With binary-encounter-Bethe (BEB) theory on G0W0 levels//ωB97X-D3(BJ), we obtain for gaseous ReO2F2 (name: difluorodioxorhenium) (remark: not checked against measurements) an ionization rate constant K_iz for Maxwellian electrons at T_e = 2 eV of 6.6e-17 m³/s, an ionization rate constant K_iz for Maxwellian electrons at T_e = 3 eV of 7.5e-16 m³/s, an ionization rate constant K_iz for Maxwellian electrons at T_e = 5 eV of 6.8e-15 m³/s and an ionization rate constant K_iz for Maxwellian electrons at T_e = 10 eV of 4.6e-14 m³/s. With PBEsol on HSE06 geometries, we obtain for Na on Zn's site next to Na on Zn's site in wurtzite ZnO [P63mc] (charge -1, spin 1/2, about Cs symmetry, nucleus: Na with 4 O at 2.14 to 2.27 Å, part of the defect, 2.27 Å from the atom with the most spin) (remark: another electronic state than HSE06's) a sodium-23 electric quadrupole coupling constant eQV_zz/h of 2.73 MHz and a net spin within the atom's Voronoi cell of 0.000 electrons. With r2SCAN, we obtain for the (111) surface of HfN [Fm-3m] (15.7 Å slab, with a stepped cut in a cell of 3.20 × 5.54 Å, for the Hf atom 0.86 Å below the outermost atom) (remark: r2SCAN probably overstates the clean faces' magnetism) a Bader charge of 1.83 e and a nearest Hf–N separation of 2.044 Å. With rev-vdW-DF2, we obtain for the reaction Co(Me-amd)2* → Co(CH3NC(CH3)NCH2)(Me-amd)* + H* on Co/Si-terminated CoSi(100) precovered with 2.6 N(CH3)2 per nm² (1.56 nm² cell, Me-amd: N,N'-dimethylacetamidinate) (remark: this method missed its lab check on clean surfaces' barriers) a barrier height from the adsorbed reactant to the transition state of 1.03 eV and a TS energy vs. gas-phase reactant of -1.69 eV. With r²SCAN with half a core hole, we obtain for an O atom (neighbours Ga at 1.90 Å (which has 4 O), Zn at 2.01 Å (4 O), In at 2.17 Å (5 O), In at 2.28 Å (6 O)) in a-InGaZnO (In:Ga:Zn = 3:1:1) (defect-free, quenched sample 6, 1 eV broadening, energy scale calibrated to ZnO's measured peak) (remark: such values missed their lab check; a learned potential made the glass) a X-ray absorption onset E_onset at the O K edge (0.25 Mb criterion) of 532.33 eV, an O K-edge XAS centroid (528–548 eV) of 538.85 eV, an O K-edge XANES peak energy (peak 1 of 2) of 534.5 eV and an energy of the 2nd of 2 maxima in the oxygen K-edge X-ray absorption spectrum of 538.0 eV. Calculations on AlClI2 adsorbed on the Al/Cu-terminated (101) surface of θ-CuAl2 with detailed balance with unit sticking on rev-vdW-DF2 (remark: this method missed its lab check on binding energies; some starts fell apart, so it may be short-lived) yield a log10 of the desorption rate constant in s⁻¹ at 200 °C of -2.2, a log10 of the desorption rate constant in s⁻¹ at 300 °C of 1.0 and a log10 of the desorption rate constant in s⁻¹ at 400 °C of 3.3. Calculations on the dissociation of adsorbed TaBr5 into adsorbed TaBr4 and Br on the H-covered, Si-terminated TaSi2(10-12) surface (13.8 H nm⁻²) (1.53 nm² cell) with rev-vdW-DF2 (remark: this method missed its lab check on clean surfaces' barriers; it binds differently on the clean surface) yield a change in apparent activation energy relative to the clean surface, both measured from the gas phase of 1.58 eV. Calculations on the reaction N2O* → N2* + O* on Rh(111) precovered with 1.9 (Cp) per nm² (1.57 nm² cell) with rev-vdW-DF2 (remark: this method missed its lab check on clean surfaces' barriers; the clean surface's cell may differ in width) yield a change in apparent activation energy relative to the clean surface, both measured from the gas phase of -0.30 eV. Calculations on B on the Be site (BBe) in wurtzite beryllium monoxide [No. 186] (charge -3, atom: O with 1 B at 1.38 Å and 2 Be at 1.53 to 1.57 Å, 1.4 Å from the defect) with PBEsol ΔSCF on r²SCAN geometries (remark: such values missed their lab check) yield an O 1s core-level shift relative to the perfect crystal of -2.65 eV. Calculations on thermal ALD of HfSi on Si-terminated HfSi(210) (axes b < c < a) from HfCp2Cl2, then Si3H8 (doses: 10 Pa for 2 s then 100 Pa for 10 s, with 5 s purges) with a mean-field microkinetic model on rev-vdW-DF2 (worse than guessing on published processes) (remark: this model missed its lab check; the model has no sink for the precursor's carbon, so any that stays limits growth; no growth of HfSi, with solid SiC favoured; that may be false, as this functional puts deposition too far uphill) yield a net Hf deposition per ALD cycle at 100 °C of 0.00 atoms/nm², a net Si deposition per ALD cycle at 100 °C of 0.00 atoms/nm², a net Hf deposition per ALD cycle at 200 °C of 0.00 atoms/nm², a net Si deposition per ALD cycle at 200 °C of 0.00 atoms/nm², a net Hf deposition per ALD cycle at 300 °C of 0.00 atoms/nm² and a net Si deposition per ALD cycle at 300 °C of 0.00 atoms/nm². With ωB97X-D3(BJ), we obtain for the transition state of the gas-phase protolysis MoCp2Cl2 + HI → MoCpCl2I + CpH (singlet path, step 2 of 2) an imaginary-mode wavenumber (magnitude) of 37 cm-1 and an overall charge on the first reactant's atoms by Hirshfeld (stockholder) partitioning of 0.58 e. Calculations on the third intermediate in the aqueous cleavage of the Si-N bond of Si(OSiH3)(NH2)2-NHSiH3 (a cluster model of silicon oxynitride) by water (helped by NH3) (3 further explicit waters, etchant at 1 mol/L, associative path; at this point: adduct) with B3LYP-D4/C-PCM yield a distance between the central Si and the leaving N of 1.737 Å. Calculations on the band of the Mo-B stretch of B bonded to two Cl and three Mo (mixed with the B-Cl stretch of Cl bonded to B and two Mo; one mode per cell) at the reacting site after the step BCl3 → BCl2* + Cl* on pristine Mo(110) slab (1.1 nm² cell) with rev-vdW-DF2 (remark: the product may have lower forms) yield a mean bond distance of the stretching bonds of 2.407 Å. With r²SCAN ΔSCF on HSE06 geometries, we obtain for an O atom (bonded to 1 H at 0.96 Å, 1 Zn at 2.20 Å and 1 In at 2.21 Å; bonded to the added H; 4.7 Å into the amorphous InGaZnO4 from the interface) at a Ga vacancy with added 2 H (charge -1; 2.3 Å into the amorphous InGaZnO4 from the interface) in a stack of amorphous Al2O3 on amorphous InGaZnO4 (remark: atoms' shifts narrowly missed their lab check; one small model of the interface; includes a wider rearrangement of the stack; an unsure alignment; the passivant doesn't stay bonded at the defect) an O 1s core-level shift (CLS) referenced to the same atom in the defect-free cell of 1.74 eV. Calculations on an O atom (bonded to 2 Ga and 1 Zn; 3.57 Å from the defect) at an O vacancy (charge 0; the missing O was bonded to 1 Ga and 2 Zn; nearest metals Zn at 1.4 Å, Ga at 1.7 Å, Zn at 1.9 Å, Ga at 3.1 Å and Ga at 3.4 Å) in amorphous Ga-Zn oxide (Ga:Zn = 1:1) with r2SCAN (remark: such values missed their lab check; a learned potential made the glass) yield an oxygen-17 quadrupolar coupling C_Q of 4.26 MHz and an asymmetry η_Q of the quadrupole coupling tensor of 0.52. With r2SCAN, we obtain for an O atom (bonded to 3 In and 1 Ga; 3.69 Å from the defect) at interstitial H (charge -1; as H on metal; nearest metals Zn at 1.8 Å, In at 1.9 Å, Ga at 2.6 Å, Ga at 3.0 Å and In at 3.0 Å) in a-InGaZnO (In:Ga:Zn = 3:2:1) (remark: such values missed their lab check; a learned potential made the glass; usually not the lowest form at this charge) an oxygen-17 quadrupolar coupling C_Q of -3.74 MHz and an asymmetry η_Q of the quadrupole coupling tensor of 0.80.